non-crystalline HfO2 with 6.7 surface OH groups per square nanometer, reaction O-[C6H11]* + Hf(NMe2)4 → O-Hf(NMe2)3* + [C6H11]NMe2 (Hf(NMe2)4 = tetrakis(dimethylamido)hafnium) at a full inhibitor layer of 3-hexyne (bound by hexyne + H* → C6H11*; 2.5 per nm²), cell footprint 1.19 nm² by ωB97M-V//r2SCAN+rVV10 (remark: not checked against measurements; an unconfirmed saddle; one patch of a glass that a learned potential made) => transition-state energy referenced to the reactants at infinite separation 0.41 eV, barrier height measured from the adsorbed state 1.27 eV
gas-phase dissociation Pd(PMe3) → Pd + PMe3 by CCSD(T)//ωB97X-D3(BJ) (remark: not checked against measurements) => BDE at 0 K 2.16 eV
Ca/Si co-substituted wurtzite AlN with cation-site fractions of 8.33% Ca and 8.33% Si, (0001) film, εxx = εyy = +2%, single SQS cell (Al40Ca4Si4N48), lowest unconstrained switching pathway found, 48 f.u. switched by DFT-LDA (remark: not checked against measurements) => polarization reversal barrier 71.9 meV per formula unit
fourth intermediate in the aqueous cleavage of the Si-N bond of SiF3-NHSiH3 (a cluster model of silicon nitride) by water (helped by H3PO4), 3 further explicit waters, etchant at 1 mol/L, associative path; at this point: adduct by ωB97M-V/SMD//B3LYP-D4 => Si-N Wiberg bond order (bond to the leaving group) 0.45, intrinsic atomic orbital (IAO) charge on the Si center 1.92 e, intrinsic atomic orbital (IAO) charge of the departing nitrogen -0.93 e
adsorbate-free W (110) facet, C atom (in C5H16NSi2; bonded to 3 H and Si; one of 5 alike) of reacted SiMe3(NHSiMe3) (split into C5H16NSi2 (on W) and CH3 (on W)), surface coverage 0.88 nm⁻² by r2SCAN ΔSCF on r2SCAN+rVV10 geometries (remark: not checked against measurements; other products may be lower) => core-level C 1s binding-energy shift (relative to C bonded to 3 H and Si in gaseous SiMe3(NHSiMe3), after adding the adsorbate-free surface's work function) -0.81 eV, initial-state part of the C 1s shift (relative to C bonded to 3 H and Si in gaseous SiMe3(NHSiMe3), after adding the adsorbate-free surface's work function) 1.55 eV, final-state (screening) part of the C 1s shift (relative to C bonded to 3 H and Si in gaseous SiMe3(NHSiMe3), after adding the adsorbate-free surface's work function) -2.36 eV
non-crystalline InGaZnO4, Zn atom (bonded to 5 O; to 6 O without the defect; 3.25 Å from the defect) at interstitial H (charge +1; as a hydroxyl; nearest metals Ga at 2.4 Å, In at 2.6 Å, Ga at 2.8 Å, Ga at 2.9 Å and Zn at 3.0 Å) by HSE06 on r2SCAN geometries (remark: such values missed their lab check; a learned potential made the glass; includes a lasting rearrangement of the glass) => ⁶⁷Zn quadrupolar coupling constant C_Q 19.9 MHz
O-terminated TiN(111) (1 ML of O on the sites of the next N layer, with H on one third of the O atoms), O atom (bonded to 2 O, and to Ti of the surface) of intact adsorbed O3, surface coverage 1.08 nm⁻² by r2SCAN+rVV10 (remark: an idealized termination; at best metastable, as a reacted form is lower; a bond of the surface opens) => d_min(O–O) 1.44 angstrom, d_max(O–O) 1.47 angstrom, d(O–Ti_surf) 1.99 angstrom, vertical position with respect to the top non-H surface atom prior to adsorption 2.7 angstrom
amorphous Al2O3 with 7.2 OH per nm², surface Al atom (bonded to 5 O, and to N of the adsorbate; 1.9 Å below the adsorbate-free surface's top heavy atom) beside intact adsorbed MeNH2, coverage 0.90 per nm² by PBEsol ΔSCF on r2SCAN+rVV10 geometries (remark: one small patch, and a learned potential made the glass; the surface is metastable, as it has a lower form; its calibration, in a metal, may not carry over) => aluminum 2p3/2 ionisation energy referred to the adsorbate-free surface's vacuum level after calibration against a single measured line 79.45 eV